Simulation summary

formula, symmetry, theory, volume per atom [Å³/atom]
Cd1 Ge1 Na2 Se4, I4̄, vdW-DF3-opt1, 27.7
Bi1 In1 Te2, R3̄m, rev-vdW-DF2, 34.7